DFT results

LaRh2B2C [I4/mmm], (101) surface
functional: r2SCAN
E_vac − E_F: 2.7 eV

tetragonal Tc-Ni compound TcNi [P4/mmm, tetragonal]
functional: r2SCAN with spin-orbit coupling in second variation
r2SCAN orbital moment on the atom with the largest magnetic moment: 0.029 Bohr magnetons

rock-salt CaTe [Fm3̄m, cubic]
functional: r2SCAN+rVV10
rigidity modulus: 27.4 GPa
Young modulus: 67.4 GPa

trigonal lanthanum lead bromide (La₃Pb₂Br₂) [P3̄m1, trigonal], spin-paired calculation
functional: r2SCAN+rVV10
volume: 38 Å³ per atom

monoclinic Sr-Ga compound Sr₅Ga₂ [C2/c, monoclinic]
functional: r2SCAN
rigidity modulus: 10 GPa
Young modulus: 25 GPa

orthorhombic Y-Au compound Y₃Au (111) [Pnma, orthorhombic]
functional: r2SCAN
surface energy σ: 1.1 J/m²

tetragonal yttrium gold oxide (Y₄Au₂O) [I4/mmm, tetragonal]
functional: r2SCAN
net magnetic moment μ: 0.0 μ_B/atom

triclinic CuC₆N₂H₁₆Br₄ [P1̄, triclinic]
functional: a test of r2SCAN+rVV10's magnetic order (no splitting calculated)
remark: not an altermagnet
mean AM spin splitting at the HSE06 level: 0.000 eV

tetragonal barium telluride (BaTe₂) [I4/mcm, tetragonal]
functional: AFQMC on cohesion (with the RPA's size correction)
AFQMC cohesive energy: 3.621 eV atom⁻¹
correlation fraction of the cohesive energy (E_coh^corr/E_coh): 40 %

tetragonal Y-Pt-In compound Y₂Pt₂In [P4/mbm, tetragonal]
functional: r2SCAN
density: 10.32 g cm⁻³
energy relative to competing phases: 30 meV/atom
cohesive energy of the solid: 5.59 eV atom⁻¹
electronic density of states at the Fermi level N(E_F): 0.57 per eV per atom

orthorhombic La-Co-Sn compound LaCoSn₂ [Cmcm, orthorhombic], spin-paired calculation
functional: r2SCAN
density: 7.71 g cm⁻³
cohesive energy of the solid: 4.29 eV atom⁻¹
electronic density of states at the Fermi level N(E_F): 0.561 per eV per atom

orthorhombic iron aluminum germanide (Fe₃Al₂Ge₄) [Cmcm, orthorhombic]
functional: PBEsol
formation energy per atom: -0.2 eV atom⁻¹